Mg2ScTi3S8 [R-3m] by DFT (r2SCAN) -> formation energy -1.70 eV per atom